Calculated properties

a shorted capacitor of polar (Pca21) ZrO2 (001) between N-ended HfN(111) electrodes, 8 cation planes thick, rock-salt HfN strained to fit the film, abrupt single-domain model, polarization counted from cubic fluorite, at the interface that the polarization points toward | r2SCAN+rVV10 (remark: not checked against measurements; an electrode reconstructed; the film reconstructed here) | areal density of contacts from the film's Zr to the electrode's Hf: 30.0 per nm² | shortest length of contacts from the film's Zr to the electrode's Hf: 2.91 Å | mean length of contacts from the film's Zr to the electrode's Hf: 3.61 Å